- 211 MAX phase Zr2AlC, N incorporated on the C sublattice (N_C), 1 in every 8 substituted: DFT-PBE (remark: doubtful: it includes the strain energy of another functional's geometry) substitution energy E_sub -2.3 eV